r2SCAN gives Ca2Cu4AuAs3 [P-4m2, No. 115] an average partial charge on calcium by Bader partitioning of 1.45 e, an average partial charge on copper by Bader partitioning of 0.06 e, an average partial charge on gold by Bader partitioning of -0.65 e and an average partial charge on arsenic by Bader partitioning of -0.82 e. r2SCAN gives KF2 [C2, No. 5] an E above hull of 35 meV/atom, a cohesion energy of 2.88 eV atom⁻¹ and a density of 2.33 g/cc. r2SCAN gives CaCu5Al2 [Immm, No. 71] a volume of 16 A^3/atom. r2SCAN+rVV10 shifted to the HSE06 gap gives MgN2Cl2 [C2/m] a long-wavelength limit of the optical refractive index n∞ of 1.58, a high-frequency dielectric constant of 2.49, a refractive index at 589 nm of 1.59, a birefringence in the long-wavelength limit of 0.083, an optical anisotropy Δn (589 nm) of 0.085 and a constringence of 59. r2SCAN gives TaNb6Rh2 [C2/m] a C_abs/V of a small sphere in water (400–700 nm) of 12 μm²/μm³ and a C_abs/V of a small sphere in water (700–1350 nm) of 2.7 μm²/μm³. r2SCAN+U gives Rb4K2Fe2O5 [C2/m] a G of 13.7 GPa, a tensile modulus of 36.5 GPa, a Poisson's ratio of 0.33, a density of 3.65 g/cc, a hydrostatic bulk modulus of 35.7 GPa and an AU of 1.6. r2SCAN gives Sr2LaNi4Ga2 [C2/m, No. 12] an ε2 at 0.5 eV excluding the intraband (Drude) term of 69, an ε2 at 0.75 eV excluding the intraband (Drude) term of 38, an ε2 at 1 eV excluding the intraband (Drude) term of 29, an ε2 at 1.25 eV excluding the intraband (Drude) term of 21, an ε2 at 1.5 eV excluding the intraband (Drude) term of 19 and an ε2 at 2 eV excluding the intraband (Drude) term of 13. r2SCAN+rVV10 predicts that Ba2HOBr [Cmme] has a shortest Ba–O bond length of 2.46 Å, a shortest Ba–H bond length of 2.64 Å and a shortest Ba–Br bond length of 3.57 Å. r2SCAN+rVV10 predicts that Pt2Te3 [R-3c, No. 167] has a plasma frequency ωp of 3.73 eV, an rms band velocity at the Fermi level of 5.60 ×10⁵ m/s, a bulk resistivity × electron mean free path of 20.7 ×10⁻¹⁶ Ω m², a lowest plasma frequency ωp of 3.68 eV, a max. plasma freq. of 3.75 eV and a resistivity–mean free path product along the best axis of 20.2 ×10⁻¹⁶ Ω m². r2SCAN gives Mg2Rh5AgB2 [P4/mbm] a shortest Rh–B bond length of 2.11 Å, a shortest Mg–B bond length of 2.66 Å and a shortest Rh–Ag bond length of 2.69 Å. r2SCAN gives Au2CuSi [Imm2, No. 44] an average atomic basin volume of gold from Bader analysis of 20.6 Å^3, an average atomic basin volume of copper from Bader analysis of 12.1 Å^3 and an average atomic basin volume of silicon from Bader analysis of 13.1 Å^3. r2SCAN gives Al5As2PSe3 [Pmm2, No. 25] an elastic tensor component C11 of 122 GPa, an elastic tensor component C12 of 14.2 GPa, an elastic tensor component C13 of 37.6 GPa, an elastic tensor component C22 of 111 GPa, an elastic tensor component C23 of 35.6 GPa and an elastic tensor component C33 of 82.5 GPa. r2SCAN+rVV10 gives Hf2SbTe2 [R-3m, No. 166] an average atomic basin volume of hafnium from Bader analysis of 15.4 Å^3, an average atomic basin volume of antimony from Bader analysis of 32.0 Å^3 and an average atomic basin volume of tellurium from Bader analysis of 38.9 Å^3. r2SCAN+U shifted to the HSE06 gap gives ScTi2VO6 [P1, No. 1] a long-wavelength limit of the optical refractive index n∞ of 2.50, a high-frequency dielectric constant of 6.25, a refractive index at 589 nm of 3.22, a birefringence in the long-wavelength limit of 0.111, an optical anisotropy Δn (589 nm) of 0.259 and an energy at which direct absorption first reaches 1 per micrometre of 1.85 eV. r2SCAN+U+rVV10 gives Ba2NiCl6 [P21/c, No. 14] a theoretical min. direct gap of 3.47 eV. r2SCAN predicts that Na2Y2HfS6 [C2/m, No. 12] has an enthalpy of formation of -2.0 eV atom⁻¹.